crystal; case; theory; remark; shortest Sn–Cl bond length [Å]; maximum Sn–Cl bond length [Å]; shortest adsorbate–surface Sn–O distance [Å]; largest Sn(adsorbate)–O(surface) bond distance [Å]; height z (z = 0 at the top heavy atom of the adsorbate-free surface) [Å]
amorphous SiO2 with 4.1 OH per nm²; "Sn atom (in Cl2Sn; bonded to 2 Cl, and to 2 O of the surface) of the adsorbed product of the step O-H* + O-SnCl3* → (O)2SnCl2* + HCl (earlier: SnCl4 binds at O-H and loses Cl as HCl), coverage 0.69 per nm²"; r2SCAN+rVV10; "one small patch, and a learned potential made the glass; the surface is metastable, as it has a lower form; the product may have lower forms"; 2.28; 2.29; 1.93; 1.94; 0.2